crystal	case	functional	remark	result
InGaZnO4 (amorphous)	Zn atom (bonded to 5 O; 3.89 Å from the defect) at an O vacancy holding one H (charge +1; as H on metal; the missing O was bonded to 1 In, 1 Ga and 2 Zn; nearest metals Zn at 2.1 Å, Ga at 2.1 Å, In at 2.1 Å, Zn at 2.3 Å and Zn at 3.3 Å)	HSE06 on r2SCAN geometries	such values missed their lab check; a learned potential made the glass	⁶⁷Zn NMR quadrupolar coupling parameter C_Q -17.3 MHz
a-InZnO (In:Zn = 1:2)	Zn atom (bonded to 5 O; to 4 O without the defect; 3.62 Å from the defect) at an O vacancy (charge 0; the missing O was bonded to 2 In and 3 Zn; nearest metals Zn at 2.0 Å, In at 2.0 Å, Zn at 2.1 Å, In at 2.2 Å and Zn at 2.5 Å)	LAK on r2SCAN geometries	such values missed their lab check; a learned potential made the glass; it may ionize in a larger cell	⁶⁷Zn NMR quadrupolar coupling parameter C_Q -12.1 MHz
amorphous phase of In-Ga-Zn-O with 1:1:2 cation stoichiometry	Zn atom (bonded to 4 O at 1.89 to 2.00 Å), defect-free, melt-quenched sample 6	r2SCAN with semicore states	such values missed their lab check; a learned potential made the glass; the sign means little, as η is near 1	⁶⁷Zn NMR quadrupolar coupling parameter C_Q 11.4 MHz
amorphous phase of In-Ga-Zn-O with 2:3:1 cation stoichiometry	Zn atom (bonded to 4 O; 3.71 Å from the defect) at interstitial H (charge -1; as H on metal; nearest metals Zn at 1.6 Å, Ga at 2.6 Å, Ga at 2.7 Å, Ga at 3.1 Å and Ga at 3.1 Å)	r2SCAN meta-GGA	such values missed their lab check; a learned potential made the glass; usually not the lowest form at this charge	⁶⁷Zn NMR quadrupolar coupling parameter C_Q 23.3 MHz; EFG tensor asymmetry 0.64
amorphous phase of In-Ga-Zn-O with 4:2:3 cation stoichiometry	Zn atom (bonded to 4 O; 3.19 Å from the defect) at interstitial H (charge -1; as a hydroxyl; nearest metals Zn at 2.3 Å, Zn at 2.5 Å, Zn at 2.7 Å, In at 2.7 Å and In at 2.8 Å)	HSE06 on r2SCAN geometries	such values missed their lab check; a learned potential made the glass; it may ionize in a larger cell; metals trap two of the electrons, and in HSE06 such forms are almost never as stable as charge +1	⁶⁷Zn NMR quadrupolar coupling parameter C_Q 22.7 MHz
amorphous phase of In-Ga-Zn-O with 2:1:1 cation stoichiometry	Zn atom (bonded to 5 O; 2.34 Å from the defect) at interstitial H (charge +1; as a hydroxyl; nearest metals Zn at 2.3 Å, Zn at 2.3 Å, In at 2.6 Å, Ga at 2.8 Å and In at 3.0 Å)	HSE06 on r2SCAN geometries	such values missed their lab check; a learned potential made the glass	⁶⁷Zn NMR quadrupolar coupling parameter C_Q 8.7 MHz
a-GaZnO (Ga:Zn = 2:1)	Zn atom (bonded to 4 O at 1.99 to 2.04 Å), defect-free, melt-quenched sample 1	HSE06 on r2SCAN geometries	such values missed their lab check; a learned potential made the glass	⁶⁷Zn NMR quadrupolar coupling parameter C_Q -9.9 MHz
a-InZnO (In:Zn = 1:3)	Zn atom (bonded to 4 O; 2.81 Å from the defect) at an O vacancy holding two H (charge +2; as one H on metal and a hydroxyl; the missing O was bonded to 2 In and 2 Zn; nearest metals Zn at 1.8 Å, Zn at 2.3 Å, In at 2.5 Å, In at 2.6 Å and Zn at 2.8 Å)	HSE06 on r2SCAN geometries	such values missed their lab check; a learned potential made the glass	⁶⁷Zn NMR quadrupolar coupling parameter C_Q 19.9 MHz
amorphous phase of In-Ga-Zn-O with 2:1:2 cation stoichiometry	Zn atom (bonded to 4 O at 1.91 to 2.10 Å), defect-free, melt-quenched sample 3	r2SCAN with semicore states	such values missed their lab check; a learned potential made the glass	⁶⁷Zn NMR quadrupolar coupling parameter C_Q 25.8 MHz
amorphous In-Ga-Zn oxide (In:Ga:Zn = 4:1:1)	Zn atom (bonded to 4 O; 3.03 Å from the defect) at an O vacancy holding one H (charge -1; as H on metal; the missing O was bonded to 3 In and 1 Ga; nearest metals In at 2.2 Å, In at 2.2 Å, Ga at 2.6 Å, In at 2.9 Å and In at 3.0 Å)	LAK on r2SCAN geometries	such values missed their lab check; a learned potential made the glass; metals trap two of the electrons, and in HSE06 such forms are almost never as stable as charge +1; includes a lasting rearrangement of the glass	⁶⁷Zn NMR quadrupolar coupling parameter C_Q 20.7 MHz
amorphous In-Ga-Zn oxide (In:Ga:Zn = 1:3:2)	Zn atom (bonded to 4 O; 3.35 Å from the defect) at interstitial H (charge -1; as a hydroxyl; nearest metals Ga at 2.5 Å, Zn at 2.5 Å, Ga at 2.6 Å, In at 3.0 Å and Zn at 3.4 Å)	LAK on r2SCAN geometries	such values missed their lab check; a learned potential made the glass; metals trap two of the electrons, and in HSE06 such forms are almost never as stable as charge +1	⁶⁷Zn NMR quadrupolar coupling parameter C_Q -9.1 MHz
amorphous phase of In-Ga-Zn-O with 1:4:1 cation stoichiometry	Zn atom (bonded to 4 O; 3.64 Å from the defect) at interstitial H (charge +1; as a hydroxyl; nearest metals Ga at 2.4 Å, Ga at 2.6 Å, In at 2.6 Å, Ga at 2.8 Å and Ga at 2.9 Å)	r2SCAN meta-GGA	such values missed their lab check; a learned potential made the glass; includes a lasting rearrangement of the glass	⁶⁷Zn NMR quadrupolar coupling parameter C_Q 21.5 MHz; EFG tensor asymmetry 0.53